exchange reaction RhF6(g) + SiH(CH3)3(g) → RhHF5(g) + SiF(CH3)3(g) by ωB97X-D3(BJ) (remark: a species has a lower, rearranged form) -> d(Rh–H) of the new bond in the first product 1.55 Å, Rh–H Mayer bond order in the first product (new bond) 0.82, Hirshfeld charge of Rh in the first product 0.92 e